| formula | case | method | remark | result |
|---|---|---|---|---|
| adsorbate-free Cu (100) facet | C atom (bonded to H and 2 C, and to Cu of the surface; one of 3 alike) of intact adsorbed pyridine, surface coverage 0.99 nm⁻² | PBEsol ΔSCF on r2SCAN+rVV10 geometries | its lab check passed, but had no case like this | C 1s core-level binding energy relative to E_F (calibrated against one experimental peak) 284.39 eV |
| hydroxylated m-HfO2(001) at a bridging OH coverage of 7.6 nm⁻² | C atom (in C6H16HfN2; bonded to 3 H and N; one of 2 alike) of the adsorbed product of the step O-H* + O-Hf(NEtMe)3* → (O)2Hf(NEtMe)2* + HNEtMe (earlier: Hf(NEtMe)4 binds at O-H and loses NEtMe as HNEtMe), surface coverage 0.95 nm⁻² | HSE06 ΔSCF on r2SCAN+rVV10 geometries | its lab check passed, but had no case like this; the product may have lower forms | C 1s core ionization energy (relative to the vacuum level of the surface with no adsorbate, calibrated using one experimental peak) 290.50 eV |
| Si(100)-(2×1):H with H–Si–Si–H dimers | C atom (in C2H6In; bonded to 3 H and In; one of 2 alike) of the adsorbed product of the step Si-H* + InMe3 → Si-InMe2* + CH4, surface coverage 0.85 nm⁻² | HSE06 ΔSCF on r2SCAN+rVV10 geometries | its lab check passed, but had no case like this; the product may have lower forms | C 1s core ionization energy (relative to the vacuum level of the surface with no adsorbate, calibrated using one experimental peak) 288.45 eV |
| bare Ru(0001) | C atom (bonded to H, O and C, and to Ru of the surface) of intact adsorbed benzaldehyde, coverage 0.99 per nm² | PBEsol ΔSCF on r2SCAN+rVV10 geometries | its lab check passed, but had no case like this | C 1s core-level binding energy relative to E_F (calibrated against one experimental peak) 285.15 eV |
| adsorbate-free Ir (111) facet | C atom (bonded to H and 2 C, and to 2 Ir of the surface; C-C 1.45 to 1.48 Å, C-surface Ir 2.14 to 2.34 Å) of intact adsorbed CoCp2, surface coverage 0.98 nm⁻² | RPBE ΔSCF on r2SCAN+rVV10 geometries | its lab check passed, but had no case like this; partly dissociated, with a bond stretched by over 18% | C 1s core-level binding energy relative to E_F (calibrated against one experimental peak) 284.77 eV |
| a-SiO2 (4.1 OH/nm²) | C atom (in C7H6O; bonded to H and 2 C; one of 5 alike) of reacted benzaldehyde (inserted into a surface Si-O bond), surface coverage 0.69 nm⁻² | PBEsol ΔSCF on r2SCAN+rVV10 geometries | its lab check passed, but had no case like this; one small patch, and a learned potential made the glass; the surface is metastable, as it has a lower form; other products may be lower | C 1s core ionization energy (relative to the vacuum level of the surface with no adsorbate, calibrated using one experimental peak) 290.19 eV |
| NiAl(110) (clean surface) | C atom (bonded to O and W; one of 4 alike) of intact adsorbed W(CO)6, surface coverage 1.08 nm⁻² | PBEsol ΔSCF on r2SCAN+rVV10 geometries | its lab check passed, but had no case like this; at best metastable, as a reacted form is lower | C 1s core-level binding energy relative to E_F (calibrated against one experimental peak) 286.24 eV |
| AlN(0001) slab with a mixed top termination of 75% Al–NH2 and 25% Al–NH3 | C atom (bonded to 3 H and Al; one of 2 alike) of intact adsorbed AlMe2(OiPr), surface coverage 1.00 nm⁻² | PBEsol ΔSCF on r2SCAN+rVV10 geometries | its lab check passed, but had no case like this; the slab has an unscreened polarization field; the slab's own field lowers the top's lines by roughly 0.55 eV against the substrate's | C 1s core ionization energy (relative to the vacuum level of the surface with no adsorbate, calibrated using one experimental peak) 287.32 eV |
| a-Al2O3 (7.2 OH/nm²) | C atom (bonded to 2 H, N and C) of intact adsorbed HNEtMe, surface coverage 0.90 nm⁻² | PBEsol ΔSCF on r2SCAN+rVV10 geometries | one small patch, and a learned potential made the glass; the surface is metastable, as it has a lower form | C 1s core ionization energy (relative to the vacuum level of the surface with no adsorbate, calibrated using one experimental peak) 291.20 eV |
| gaseous triethylarsine (AsEt3) | C atom (bonded to 2 H, C and As; one of 3 alike), one molecule in free space | r2SCAN ΔSCF on r2SCAN+rVV10 geometries | its lab check passed, but lacked some of these elements | C 1s binding energy (referenced to the vacuum level, calibrated to one measured line) 289.95 eV; shift in C 1s core ionisation energy relative to carbon attached to 4 H in CH4 gas -0.89 eV; initial-state contribution to the C 1s core-level shift relative to C bonded to 4 H in gas-phase CH4 0.56 eV; final-state effect on the C 1s core-electron binding energy shift from C bonded to 4 H in gaseous CH4 -1.45 eV |
| gaseous (tert-butylimido)tris(dimethylamido)tantalum (Ta(NtBu)(NMe2)3) | C atom (bonded to N and 3 C), isolated molecule | PBEsol ΔSCF on r2SCAN+rVV10 geometries | its lab check passed, but lacked some of these elements | C 1s binding energy (referenced to the vacuum level, calibrated to one measured line) 291.01 eV; shift in C 1s core ionisation energy relative to carbon attached to 4 H in CH4 gas 0.17 eV |
| adsorbate-free Mo (110) facet | C atom (in C4F4; bonded to 2 C, and to 3 Mo of the surface) of reacted hexafluorobutadiene (split into C4F4 (on Mo) and 2 × F (on Mo)), surface coverage 0.89 nm⁻² | PBEsol ΔSCF on r2SCAN+rVV10 geometries | its lab check passed, but had no case like this; other products may be lower | C 1s core-level binding energy relative to E_F (calibrated against one experimental peak) 283.86 eV |
| RuAl(110) (clean surface) | C atom (in C11H22HfN3; bonded to 3 H and N; one of 6 alike) of reacted HfCp(NMe2)3 (split into C11H22HfN3 (on Al and Ru) and H (on Ru)), surface coverage 1.00 nm⁻² | RPBE ΔSCF on r2SCAN+rVV10 geometries | its lab check passed, but had no case like this; other products may be lower | C 1s core-level binding energy relative to E_F (calibrated against one experimental peak) 285.21 eV |
| amorphous InGaZnO4 with 6.9 OH per nm² | C atom (bonded to 3 H and C) of intact adsorbed EtSH, coverage 0.86 per nm² | r2SCAN ΔSCF on r2SCAN+rVV10 geometries | its lab check passed, but had no case like this; one small patch, and a learned potential made the glass; the surface is metastable, as it has a lower form | C 1s core ionization energy (relative to the vacuum level of the surface with no adsorbate, calibrated using one experimental peak) 290.45 eV |
| GaAs(110) (clean surface) | C atom (bonded to 3 H and C; one of 2 alike) of intact adsorbed acetylacetone (enol), surface coverage 0.74 nm⁻² | HSE06 ΔSCF on r2SCAN+rVV10 geometries | its lab check passed, but had no case like this | C 1s core ionization energy (relative to the vacuum level of the surface with no adsorbate, calibrated using one experimental peak) 290.49 eV |
| bare NiSi(010), in the setting Pnma, whose b is the shortest axis | C atom (in C2H5S; bonded to 3 H and C) of reacted EtSH (split into C2H5S (on Si) and H (on Si)), coverage 0.89 per nm² | PBEsol ΔSCF on r2SCAN+rVV10 geometries | its lab check passed, but had no case like this; the thin slab distorts; the surface is metastable, as it has a lower form; other products may be lower | C 1s core-level binding energy relative to E_F (calibrated against one experimental peak) 285.12 eV |